Calculated properties

| Crystal | Case | Theory | Remark | Result |
|---|---|---|---|---|
| reaction Al(iPr-amd)(C2H5)* → Al(iPr-amd)* + C2H5* on Al-terminated NiAl(100) | iPr-amd: N,N'-diisopropylacetamidinate | rev-vdW-DF2 | this method puts whole depositions too far uphill | surface reaction energy ΔE, each adsorbate in its own cell -0.09 eV |
| reaction ZrHCp2Cl* + H* → ZrCp2Cl* + H2* on Al-terminated D023-ZrAl3(110) | - | r2SCAN+rVV10//rev-vdW-DF2 | this method puts whole depositions too far uphill | surface reaction energy ΔE, each adsorbate in its own cell 0.83 eV |
| fluorinated (010)-oriented beta-phase Ga2O3, fluorine areal density 11.6×10¹⁴ cm⁻² | ligand transfer F* + GaCl3 → Cl* + GaFCl2, which hands Cl to a top Ga atom (originally bonded to 3 F and 2 O), 1.37 nm² slab cell | rev-vdW-DF2//r2SCAN+rVV10 | not checked against measurements; the ligand ends on another atom; the surface is metastable, as it has a lower form | reaction energy from the most strongly bound state found to the separated products 1.65 eV |
| reaction HfCp2Cl2* → HfCp2Cl* + Cl* on Hf/N-terminated HfN(100) | - | optB88-vdW//rev-vdW-DF2 | this method puts whole depositions too far uphill | surface reaction energy ΔE, each adsorbate in its own cell -1.09 eV |
| dissociation of adsorbed CH3OH into adsorbed CH2OH and H on Br-precovered Mo(321) (6.3 Br atoms per nm²) | slab cell with a surface area of 1.11 nm² | RPBE//rev-vdW-DF2 | not checked against measurements; the layer rearranges into a higher form than its reference, and a lower one may exist | surface reaction energy ΔE, each adsorbate in its own cell 0.31 eV |
| dissociation of adsorbed Si2H6 into 2 adsorbed SiH3 on Ir(111) at a Cl precoverage of 7.8 nm⁻² | slab cell with a surface area of 1.03 nm² | rev-vdW-DF2 | not checked against measurements; the layer rearranges into a higher form than its reference, and a lower one may exist; a pose with a barely broken bond is lower; an adsorbed state may be short-lived; it may split as it lands; a bond is so stretched that an adsorbate may be little more than its pieces; the search may have missed a lower arrangement of the layer | surface reaction energy ΔE, each adsorbate in its own cell -2.26 eV |
| CH3C(CH2)CH3* → CH3C(CH2)CH2* + H* on Al/Cu-terminated η2-CuAl(001) (axes b < c < a) | - | optB88-vdW//rev-vdW-DF2 | not checked against measurements | surface reaction energy ΔE, each adsorbate in its own cell -0.06 eV |
| SiHCl3(ads) → SiHCl2(ads) + Cl(ads) on Si-terminated NiSi2(111) at an Cl precoverage of 8.7 nm⁻² | slab cell with a surface area of 1.15 nm² | RPBE//rev-vdW-DF2 | not checked against measurements; the surface itself rearranges; the layer rearranges into a higher form than its reference, and a lower one may exist; an adsorbed state may be short-lived | surface reaction energy ΔE, each adsorbate in its own cell 3.29 eV |
| CCHCHC(a) → CHCHC(a) + C(a) on the rhodium (100) surface | - | rev-vdW-DF2 | not checked against measurements | surface reaction energy ΔE, each adsorbate in its own cell 0.09 eV |
| (110) surface of germanium with one H atop every top-layer Ge atom | etch step (*Ge)(*GeH)GeI2 + I2(g) → (*Ge)GeI3 + *GeHI (I2 breaking the Ge-Ge chain bond; once the site has reacted with 1 HI), 1.36 nm² slab cell | HSE06-D3(BJ)//r2SCAN+rVV10 | not checked against measurements; other bonds change too | E(product) − E(separated reactants) -1.48 eV |
| amorphous TeO2 | reaction Te-O + NH3 → Te-NH2 + H-O of one molecule with one Te-O bond, at one 1.99 Å bond picked as typical, with the attacked Te bonded to 4 O, and the leaving O to 2 Te at an angle of 123° to the bond | r2SCAN on r2SCAN+rVV10 geometries | the same calculation in r2SCAN+rVV10 missed its lab check on reaction energies; a learned potential made the glass; other bonds change too; the attacked bond doesn't fully break | ΔE_rxn (vs. free molecule + empty glass, negative = favourable) 1.02 eV |
| Co(CO)2* ⟶ Co(CO)* + CO* on Al/Co-terminated CoAl(110) with an Al(CH3) areal density of 6.6 per nm² | slab cell with a surface area of 0.91 nm² | optB88-vdW//rev-vdW-DF2 | this method puts whole depositions too far uphill; the layer rearranges into a higher form than its reference, and a lower one may exist; an adsorbed state may be short-lived | surface reaction energy ΔE, each adsorbate in its own cell -0.82 eV |
| reaction Al(CH3CH(CH2)CH3)3Cl* → Al(CH3CH(CH2)CH3)2Cl* + CH3CH(CH2)CH3* on Al/Cu-terminated θ-CuAl2(101) | - | optB88-vdW//rev-vdW-DF2 | this method puts whole depositions too far uphill | surface reaction energy ΔE, each adsorbate in its own cell -0.75 eV |
| reaction ScI* + H* → Sc* + HI* on Sc/Si-terminated ScSi(010) (axes c < a < b) | - | r2SCAN+rVV10//rev-vdW-DF2 | this method puts whole depositions too far uphill | surface reaction energy ΔE, each adsorbate in its own cell 3.17 eV |
| reaction Ru(tmm)(CO)3* → Ru(CH2C(CH)CH2)(CO)3* + H* on Al/Ru-terminated RuAl(110) | tmm: trimethylenemethane | rev-vdW-DF2 | this method puts whole depositions too far uphill; a pose with a barely broken bond is lower; a ligand is bound by another atom than usual | surface reaction energy ΔE, each adsorbate in its own cell -1.48 eV |
| C2H5(ads) → CH3(ads) + CH2(ads) on HfSi(210) (Si termination, cell axes b < c < a) | - | optB88-vdW//rev-vdW-DF2 | not checked against measurements | surface reaction energy ΔE, each adsorbate in its own cell -0.01 eV |
| clean Ge(001)-2×1 | reaction Pb (adatom) + Ge (top layer) → Pb (top layer) + Ge (adatom) (an adatom's exchange into the top layer), 2.56 nm² cell | rev-vdW-DF2//r2SCAN+rVV10 | not checked against measurements | reaction energy 0.21 eV |
| surface reaction SiICH3(ad) → CH3(ad) + SiI(ad) on Si-terminated TiSi2(021) (C49 phase, axis order a < c < b) | - | r2SCAN+rVV10//rev-vdW-DF2 | not checked against measurements | surface reaction energy ΔE, each adsorbate in its own cell -0.50 eV |
| bare Co(0001) surface | reaction NMe2* → NMe* + CH3* (ligand's decomposition on a metal; following HNMe2 → NMe2* + H), in-plane supercell area 0.84 nm² | r2SCAN+rVV10 | not checked against measurements | reaction energy -0.41 eV; ΔE to the best-site product found -0.72 eV |
| otherwise uncovered silicon (001) surface with 2×1 periodicity | reaction SiH2Cl* → SiH2* + Cl* (decomposition of an adsorbed fragment; the group's Cl moves to a surface Si atom that is three or more bonds from its site, and its Si atom bonds to a surface Si atom that is two bonds from its site) at the two atoms of one dimer (Si-SiH2Cl and Si-Cl), in-plane supercell area 2.36 nm² | HSE06-D3(BJ)//r2SCAN+rVV10 | not checked against measurements; a state with two lone dangling bonds may have a lower, spin-polarized form; the reference surface relaxed to a lower form | reaction energy -0.49 eV |
| reaction Ta((CH3)3CN)(N(CH3)2)2* → Ta((CH3)3CN)(N(CH3)2)* + N(CH3)2* on N-terminated ε-TaN(10-11) | - | RPBE//rev-vdW-DF2 | this method puts whole depositions too far uphill | surface reaction energy ΔE, each adsorbate in its own cell -0.22 eV |
| bare InAs(111)B-(2×2) | reaction Ga(C2H5)3(g) → Ga(C2H5)2* + C2H5* (dissociative adsorption) at two atoms of one trimer (bare As and bare As), in-plane supercell area 1.92 nm² | r2SCAN+rVV10 | not checked against measurements; other bonds change too | energy of the product relative to the separated reactants -0.24 eV |
| surface reaction CH3CH(CH3)NC(CH2)NCH(CH2)CH2_ads → CH3C(CH3)NC(CH2)NCH(CH2)CH2_ads + H_ads on NiSi(010) terminated by both Ni and Si atoms (axis convention b < a < c) | - | rev-vdW-DF2 | not checked against measurements | surface reaction energy ΔE, each adsorbate in its own cell 0.26 eV |
| the reaction NH2* → NH* + H* on Si-terminated Mo5Si3(110) | - | optB88-vdW//rev-vdW-DF2 | not checked against measurements | surface reaction energy ΔE, each adsorbate in its own cell -0.18 eV |